Q: What does r2SCAN meta-GGA give for CdHg2 (I4/mmm, no. 139)?
A: The shear modulus μ is 9 GPa and the tensile modulus is 25 GPa.

Q: What does r2SCAN+rVV10 give for CIPS (CuInP2S6)?
A: The shear modulus μ is 21 GPa and the tensile modulus is 52 GPa.

Q: What does r2SCAN meta-GGA give for As4La5S (Immm, no. 71)?
A: The shear modulus μ is 44 GPa and the tensile modulus is 109 GPa.

Task: estimate the r2SCAN+rVV10 result for Zn2GeS4 (I-42m).
Answer: shear modulus μ 28 GPa and tensile modulus 71 GPa